gas-phase bond cleavage in BHI⁻ yielding BI + H⁻ / ωB97M-V//ωB97X-D3(BJ) (remark: not checked against measurements) / 0 K dissociation energy 3.32 eV
gas-phase dissociation Zr(NH2)(NMe2)2⁻ → Zr(NH2)(NMe2) + NMe2⁻ / ωB97M-V//ωB97X-D3(BJ) (remark: not checked against measurements; a ground state's spin is unsure; spin-contaminated) / 0 K dissociation energy 3.55 eV
gas-phase dissociation Sb(vinyl)Cl2⁺ → Sb(vinyl)Cl⁺ + Cl / ωB97M-V//ωB97X-D3(BJ) (remark: not checked against measurements) / 0 K dissociation energy 1.85 eV
gas-phase dissociation LaH(NHMe)2⁺ (rearranged) → LaH(NHMe) + NHMe⁺ (rearranged) / ωB97M-V//ωB97X-D3(BJ) (remark: not checked against measurements) / 0 K dissociation energy 3.77 eV
gas-phase dissociation Si(OH)3(OEt)⁺ → Si(OH)2(OEt) + OH⁺ / ωB97M-V//ωB97X-D3(BJ) (remark: not checked against measurements) / 0 K dissociation energy 9.20 eV
gas-phase dissociation SiCl2(NEtMe)⁻ → SiCl2 + NEtMe⁻ / ωB97M-V//ωB97X-D3(BJ) (remark: not checked against measurements) / 0 K dissociation energy 3.92 eV
gas-phase bond cleavage in CCl₃Br⁻ yielding CCl₃ + Br⁻ / ωB97M-V//ωB97X-D3(BJ) (remark: not checked against measurements) / 0 K dissociation energy 0.37 eV
the gas-phase dissociation Si(OEt)4⁺ → Si(OEt)3 + OEt⁺ (rearranged) / ωB97M-V//ωB97X-D3(BJ) (remark: not checked against measurements) / 0 K dissociation energy 2.34 eV
cleavage of free SO₂Cl⁺ into SOCl and O with the charge retained on the O fragment / ωB97M-V//ωB97X-D3(BJ) (remark: not checked against measurements) / 0 K dissociation energy 7.45 eV
gas-phase dissociation SiMe2(OSiMe3)⁻ → SiMe2⁻ + OSiMe3 / ωB97M-V//ωB97X-D3(BJ) (remark: not checked against measurements) / 0 K dissociation energy 5.23 eV
gas-phase dissociation MgH(vinyl)⁺ → MgH⁺ + C2H3 / ωB97M-V//ωB97X-D3(BJ) (remark: not checked against measurements) / 0 K dissociation energy 1.44 eV
loss of CO from gas-phase PtCl₂(CO)₂⁺ to form PtCl₂(CO)⁺ / ωB97M-V//ωB97X-D3(BJ) (remark: not checked against measurements) / 0 K dissociation energy 1.90 eV
bond cleavage in gaseous GaFCl₂⁻ yielding GaFCl⁻ and a neutral Cl atom / ωB97M-V//ωB97X-D3(BJ) (remark: not checked against measurements) / 0 K dissociation energy 2.95 eV
bond cleavage in gaseous VI₂⁻ yielding VI⁻ and a neutral I atom / ωB97M-V//ωB97X-D3(BJ) (remark: not checked against measurements; a ground state's spin is unsure) / 0 K dissociation energy 3.99 eV
gas-phase dissociation RhMeF2⁻ → RhMeF⁻ + F / ωB97M-V//ωB97X-D3(BJ) (remark: not checked against measurements) / 0 K dissociation energy 4.70 eV
cleavage of free HCOF⁺ into FCO and H with the charge retained on the H fragment / ωB97M-V//ωB97X-D3(BJ) (remark: not checked against measurements) / 0 K dissociation energy 5.56 eV
gas-phase bond cleavage in SeO₂F₂⁻ yielding SeOF₂ + O⁻ / ωB97M-V//ωB97X-D3(BJ) (remark: not checked against measurements) / 0 K dissociation energy 3.47 eV
gas-phase bond cleavage in AlH₂(SH)⁻ yielding AlH(SH) + H⁻ / ωB97M-V//ωB97X-D3(BJ) (remark: not checked against measurements) / 0 K dissociation energy 3.17 eV
gas-phase dissociation W(NtBu)2(NMe2)2⁺ → W(NtBu)(NMe2)2⁺ + NtBu / ωB97M-V//ωB97X-D3(BJ) (remark: not checked against measurements) / 0 K dissociation energy 3.90 eV
neutral loss of H from rearranged gaseous Ru(O)H₂⁺ yielding the fragment ion Ru(O)H⁺ / ωB97M-V//ωB97X-D3(BJ) (remark: not checked against measurements; a ground state's spin is unsure) / 0 K dissociation energy 3.92 eV
gas-phase dissociation GeF4(OMe2)⁺ (in loosely held pieces) → GeF4⁺ + Me2O / ωB97M-V//ωB97X-D3(BJ) (remark: not checked against measurements) / 0 K dissociation energy 5.14 eV
gas-phase bond cleavage in H₂NO⁻ yielding HNO + H⁻ / ωB97M-V//ωB97X-D3(BJ) (remark: not checked against measurements) / 0 K dissociation energy 2.10 eV
the gas-phase dissociation MgCp(SH)⁺ → Mg(SH)⁺ + Cp / ωB97M-V//ωB97X-D3(BJ) (remark: not checked against measurements) / 0 K dissociation energy 2.17 eV
gas-phase dissociation CuH(hfac)⁺ (rearranged) → CuH⁺ + hfac, hfac: hexafluoroacetylacetonato / ωB97M-V//ωB97X-D3(BJ) (remark: not checked against measurements) / 0 K dissociation energy 4.94 eV
gas-phase dissociation GeMeBr⁺ → GeBr⁺ + CH3 / ωB97M-V//ωB97X-D3(BJ) (remark: not checked against measurements) / 0 K dissociation energy 1.28 eV
gas-phase dissociation Sn(iPr)(NMe2)3⁻ → Sn(iPr)(NMe2)2⁻ + NMe2 / ωB97M-V//ωB97X-D3(BJ) (remark: not checked against measurements) / 0 K dissociation energy 0.54 eV
the gas-phase dissociation Y(SH)2⁻ → Y(SH)⁻ + SH / ωB97M-V//ωB97X-D3(BJ) (remark: not checked against measurements) / 0 K dissociation energy 4.58 eV
gas-phase bond cleavage in SiClBr₂⁻ yielding SiBr₂ + Cl⁻ / ωB97M-V//ωB97X-D3(BJ) (remark: not checked against measurements) / 0 K dissociation energy 2.32 eV
the gas-phase dissociation Mo(O)Me⁺ → MoO⁺ + CH3 / ωB97M-V//ωB97X-D3(BJ) (remark: not checked against measurements; a ground state's spin is unsure) / 0 K dissociation energy 2.90 eV
bond cleavage in isolated GaS⁻ to give Ga + S⁻ / ωB97M-V//ωB97X-D3(BJ) (remark: not checked against measurements) / 0 K dissociation energy 4.11 eV
the gas-phase dissociation SiH3(NiPr2)⁺ → SiH2(NiPr2) + H⁺ / ωB97M-V//ωB97X-D3(BJ) (remark: not checked against measurements) / 0 K dissociation energy 9.57 eV
gas-phase dissociation TeMeBr⁻ → TeBr⁻ + CH3 / ωB97M-V//ωB97X-D3(BJ) (remark: not checked against measurements) / 0 K dissociation energy 1.48 eV